Calculated properties

Within r2SCAN+D3(BJ), Ca$_5$Au$_4$Mg intermetallic (space group #123) (-2.4% [001] uniaxial strain) (remark: doubtful) is found to have a density of states within about 0.2 eV of the Fermi level of 0.645 states/eV per atom.
Within HSE06, AuAg (space group I41/amd) (started as Fddd) is found to have a density of states within about 0.2 eV of the Fermi level of 0.233 states/eV per atom, a mean Fermi velocity of 14.23 10⁵ m/s and an energy relative to the I41/amd structure of 0.040 meV/atom.
A15 Cr$_3$Rh (under +4.5% shear between [110] and [001]) was studied in optB88-vdW, where its density of states within about 0.2 eV of the Fermi level equals 1.681 states/eV per atom.
Within r²SCAN, the barium rhodium tungsten oxide BaRhWO$_6$ (space group #149) is found to have a density of states within about 0.2 eV of the Fermi level of 0.358 states/eV per atom, a spin polarisation near the Fermi level of -99.65 % and a largest spin moment on one atom of 0.610 μB.
La$_2$Ir$_3$CuZn$_4$ intermetallic (space group #115) (at the lattice parameters of La$_2$Ir$_3$CuAl$_4$) was studied in optPBE-vdW, where its density of states within about 0.2 eV of the Fermi level equals 0.420 states/eV per atom.
WPtS$_3$Se (space group #6) was studied in r2SCAN+rVV10, where its density of states within about 0.2 eV of the Fermi level equals 0.374 states/eV per atom.
Within r²SCAN, Ni2CuSn (space group Fm-3m) (at 4 GPa) is found to have a density of states within about 0.2 eV of the Fermi level of 0.504 states/eV per atom and a mean Fermi velocity of 6.624 10⁵ m/s.
the titanium niobium boride Ti$_3$NbB$_4$ (space group #166) was studied in PBEsol, where its density of states within about 0.2 eV of the Fermi level equals 0.496 states/eV per atom.
Bi2Te3-type In2Te3 (space group R-3m) was studied in HSE06+D3(BJ), where its density of states within about 0.2 eV of the Fermi level equals 0.175 states/eV per atom.
the copper nickel telluride Cu$_3$NiTe$_4$ (space group #215) (at the lattice parameters of Cu$_3$ZnTe$_4$) was studied in HSE06, where its density of states within about 0.2 eV of the Fermi level equals 0.477 states/eV per atom.
MgAg$_5$ intermetallic (space group #189) was studied in r²SCAN, where its density of states within about 0.2 eV of the Fermi level equals 0.271 states/eV per atom.
Within PBEsol, CoPt$_3$Ni$_4$ intermetallic (space group #44) ((100)-plane biaxial strain: +2%, cell clamped out of plane) is found to have a density of states within about 0.2 eV of the Fermi level of 1.341 states/eV per atom, a spin polarisation near the Fermi level of -66.28 %, a largest spin moment on one atom of 1.950 μB, an energy relative to the unstrained cell of 15.57 meV/atom and a mean in-plane stress, positive in tension of 9.696 GPa.
the yttrium scandium germanide YSc$_2$Ge$_4$ (space group #71) (at the lattice parameters of YSc$_2$Si$_4$) was studied in r²SCAN, where its density of states within about 0.2 eV of the Fermi level equals 0.300 states/eV per atom, its shear modulus (Hill average) equals 56.91 GPa, its Young's modulus (Hill average) equals 147.8 GPa, its Poisson's ratio (Hill average) equals 0.298, its longitudinal speed of sound in a polycrystal equals 5.723 km/s and its transverse speed of sound in a polycrystal equals 3.068 km/s.
HfTiTe4 (space group P2/m) was studied in LDA, where its density of states within about 0.2 eV of the Fermi level equals 0.379 states/eV per atom.
CrFeIr$_2$ intermetallic (space group #47) (+3% equibiaxial strain in (001)) was studied in TM (remark: doubtful), where its density of states within about 0.2 eV of the Fermi level equals 1.007 states/eV per atom, its mean Fermi velocity equals 3.285 10⁵ m/s, its spin polarisation near the Fermi level equals -23.15 % and its largest spin moment on one atom equals 2.745 μB.
the ruthenium nickel tin silicide Ru$_2$NiSnSi$_2$ (space group #123) was studied in HSE06, where its density of states within about 0.2 eV of the Fermi level equals 0.241 states/eV per atom.